DFT results

## aqueous [Ba(NH3)(OH)(H2O)6]⁺ ion, distorted square antiprismatic, singlet
B3LYP-D4/C-PCM with no outer waters results
largest harmonic vibrational wave number ν̃: 3847 cm-1

## aqueous [SiO(C2H2O3)(OH)2]²⁻, tetrahedral, singlet, ligand bound by 1 alcohol O; ligand, in any protonation state: glycolate
B3LYP-D4/C-PCM with no outer waters results
largest harmonic vibrational wave number ν̃: 3822 cm-1

## aqueous-phase [Ge(C2H4NO2)(OH)4]−, octahedral, singlet, ligand bound by 1 amine N and 1 carboxyl O; ligand, in any protonation state: glycinate
B3LYP-D4/C-PCM with no outer waters results
largest harmonic vibrational wave number ν̃: 3810 cm-1

## aqueous-phase [Si(C3H2O4)(OH)3]−, trigonal bipyramidal, singlet, ligand bound by 2 carboxyl O; ligand, in any protonation state: malonate
B3LYP-D4/C-PCM with no outer waters results
largest harmonic vibrational wave number ν̃: 3826 cm-1